DFT results

r²SCAN gives a phosphorus-for-tellurium substitution (next to 1 Cd and 3 Zn) in MgCd$_2$ZnTe$_4$ (R3m, No. 160) (1 in every 16 substituted) a substitutional energy of 1.77 eV.